Computed values

Within rSCAN, trigonal Ni2Pt2IrSi4 (#156) is found to have a density of electronic states g(E) within roughly 0.2 eV on either side of the Fermi level of 0.405 states/eV per atom.
hexagonal Nb3CN2 (#187) was studied in revPBE, where its density of electronic states g(E) within roughly 0.2 eV on either side of the Fermi level equals 0.409 states/eV per atom.
Within GGA-PBEsol, orthorhombic WTaO4 (#65) (remark: doubtful) is found to have a density of electronic states g(E) within roughly 0.2 eV on either side of the Fermi level of 0.424 states/eV per atom.
monoclinic Co2RhPt (#10) was studied in GGA-PBEsol, where its density of electronic states g(E) within roughly 0.2 eV on either side of the Fermi level equals 1.411 states/eV per atom, its Fermi-surface average of vF equals 2.362 10⁵ m/s, its spin polarization near the Fermi level equals -58.45 % and its largest atomic spin magnetic moment equals 1.926 Bohr magnetons.
Within r2SCAN+D3(BJ), orthorhombic P (phosphorus) (#64) is found to have a density of electronic states g(E) within roughly 0.2 eV on either side of the Fermi level of 0.014 states/eV per atom.
Within GGA-PBE, CaSi2 (I41/amd) (on the lattice of LaSi2) is found to have a density of electronic states g(E) within roughly 0.2 eV on either side of the Fermi level of 0.283 states/eV per atom.
Within GGA-PBEsol, monoclinic CoFe3B4 (#6) (+1% [001] uniaxial strain) is found to have a density of electronic states g(E) within roughly 0.2 eV on either side of the Fermi level of 0.698 states/eV per atom, a spin polarization near the Fermi level of -72.86 %, a largest atomic spin magnetic moment of 1.223 Bohr magnetons, an elastic strain energy of 0.497 meV atom⁻¹ and a tension-positive uniaxial stress of 2.314 GPa.
Within GGA-PBEsol, rhombohedral ZnNi4Mn2Si (#166) (lattice parameters set to Mn2Ni4HgSi values) is found to have a density of electronic states g(E) within roughly 0.2 eV on either side of the Fermi level of 0.657 states/eV per atom, a spin polarization near the Fermi level of -25.04 % and a largest atomic spin magnetic moment of 3.305 Bohr magnetons.
Measurements on unstrained FePd (CuAuI type, P4/mmm) find an ordered moment of 2.85 μB (for Fe). hexagonal FePd (iron palladium) (#194) (+1.8% [1-100]/[0001] shear strain) was studied in GGA-PBEsol, where its density of electronic states g(E) within roughly 0.2 eV on either side of the Fermi level equals 0.783 states/eV per atom, its Fermi-surface average of vF equals 3.666 10⁵ m/s, its spin polarization near the Fermi level equals -63.55 %, its largest atomic spin magnetic moment equals 2.839 Bohr magnetons, its elastic strain energy equals 0.886 meV atom⁻¹ and its shear stress σs equals 1.198 GPa.
Ba3P (P63/mcm) (at 6 GPa) was studied in r2SCAN+SOC (remark: doubtful), where its density of electronic states g(E) within roughly 0.2 eV on either side of the Fermi level equals 0.650 states/eV per atom.
monoclinic Sn2ZnNa6 (#12) (-0.8% biaxial strain parallel to (010)) was studied in GGA-PBEsol, where its density of electronic states g(E) within roughly 0.2 eV on either side of the Fermi level equals 0.102 states/eV per atom.
Within MS2, NbTiN2 (P4/mmm) (+1% biaxial strain in the (100) plane) is found to have a density of electronic states g(E) within roughly 0.2 eV on either side of the Fermi level of 0.442 states/eV per atom and a Fermi-surface average of vF of 8.066 10⁵ m/s.
trigonal TaScP2 (#164) (+3% biaxial strain parallel to (0001)) was studied in r2SCAN meta-GGA, where its density of electronic states g(E) within roughly 0.2 eV on either side of the Fermi level equals 0.321 states/eV per atom.
cubic WS3 (tungsten trisulfide) (#221) was studied in WC, where its density of electronic states g(E) within roughly 0.2 eV on either side of the Fermi level equals 0.645 states/eV per atom and its Fermi-surface average of vF equals 5.260 10⁵ m/s.
trigonal InAgOS (#156) was studied in r2SCAN meta-GGA, where its density of electronic states g(E) within roughly 0.2 eV on either side of the Fermi level equals 0.390 states/eV per atom and its Fermi-surface average of vF equals 2.811 10⁵ m/s.
tetragonal RhZr2 (#140) (-2.25% biaxial strain parallel to (001)) was studied in DFT-LDA, where its density of electronic states g(E) within roughly 0.2 eV on either side of the Fermi level equals 1.225 states/eV per atom.